Simulation summary

Q: What does r²SCAN+rVV10 give for the reaction C3H4F3S* → C3H3F3 + S* + H* at a full inhibitor layer of CF3C2H4SH (bound by CF3C2H4SH + NH2* → C3H4SF3* + NH3; 3.4 per nm²) on amorphous Si3N4 film surface with NH2 and NH site densities of 4.3 and 4.3 nm⁻², respectively (1.16 nm² supercell) (remark: its edge-sharing tetrahedra may be unusually reactive; one patch of a glass that a learned potential made; the slab has a lower form)?
A: The d(H–N) of the new bond in the product is 1.02 angstrom.

Q: What does r²SCAN+rVV10 give for the reaction phenol → OPh* + H* (by O-H scission, with the H going to the surface's N) on bare TiN(100) slab (1.16 nm² supercell)?
A: The d(H–N) of the new bond in the product is 1.03 angstrom.